Computed values

wurtzite-phase Al0.86B0.14N (0001) layer between two grounded W-terminated WN (0001) contacts, 8 cation planes thick, ordered alloy with zigzag chains of the rarer cation, NiAs-type WN strained to fit the film, single domain, planes counted from the interface that the polarization points away from / r2SCAN+rVV10 (remark: not checked against measurements; the electrode is strained by up to 5.5%; an interface reacted) / average cation Bader charge in cation layer 7: 2.36 e / average cation Bader charge in cation layer 8: 2.11 e
shorted parallel-plate capacitor made of (0001)-oriented WZ Al0.67Sc0.33N and (111)-oriented, titanium-terminated TiN electrodes, 8 cation planes thick, ordered alloy with zigzag chains of the rarer cation, rock-salt TiN strained to fit the film, abrupt single-domain model, polarized from bottom to top, with one added N atom in the top electrode, one per 55 Å², neutral cell, planes counted from the interface that the polarization points away from / r2SCAN+rVV10 (remark: not checked against measurements; the electrode is strained by up to 5.6%) / average cation Bader charge in cation layer 7: 2.22 e / average cation Bader charge in cation layer 8: 1.74 e
(0001)-oriented wurtzite AlN between shorted (110)-oriented tungsten electrodes, 8 cation planes thick, bcc W strained to fit the film, abrupt single-domain model, polarized from bottom to top, with one N vacancy in the layer of cation plane 5 from the bottom, one per 42 Å², neutral cell, planes counted from the interface that the polarization points away from / r2SCAN+rVV10 (remark: not checked against measurements) / average cation Bader charge in cation layer 7: 2.39 e / average cation Bader charge in cation layer 8: 2.16 e
a shorted capacitor of tetragonal (P4mm) PbZr0.5Ti0.5O3 (001) between TiN(001) electrodes, 17 cation planes thick, ending in (Zr,Ti)O2, ordered alloy, rock-salt TiN strained to fit the film, abrupt single-domain model, planes counted from the interface that the polarization points away from / r2SCAN+rVV10 (remark: not checked against measurements; the electrode is strained by up to 5.5%) / average cation Bader charge in cation layer 7: 2.46 e / average cation Bader charge in cation layer 8: 1.40 e / average cation Bader charge in cation layer 9: 2.46 e / average cation Bader charge in cation layer 10: 1.40 e / average cation Bader charge in cation layer 11: 2.46 e / average cation Bader charge in cation layer 12: 1.40 e
(0001)-oriented wurtzite Zn0.67Mg0.33O between shorted (111)-oriented rhodium electrodes, single-domain ordered alloy film of 8 cation planes, less abundant cation in zigzag chains, atomically sharp contacts to fcc rhodium strained to the film, first plane at the interface P points away from / r2SCAN+rVV10 (remark: not checked against measurements) / average cation Bader charge in cation layer 7: 1.40 e / average cation Bader charge in cation layer 8: 1.27 e